We ran r²SCAN+rVV10 on Mo5Zn2Te12 (space group Fmm2) and found that its theoretical energy band gap is 0.7 eV.